Compound & Functional & Calculated widest gap near the Fermi level [eV] & Calculated gap between filled and empty levels [eV] \\
\hline
two-layer pseudowollastonite (CaSiO₃) & HSE06 & 6.523 & 6.523 \\